Computed values

When a substitutional aluminum impurity at the tin site (Al_Sn) in SnPtSSe3 in Pm, monoclinic (25% Al) is calculated with r2SCAN, the calculated width of the largest electronic gap close to E_F is 0.372 eV and the calculated HOMO-LUMO gap is 0.000 eV.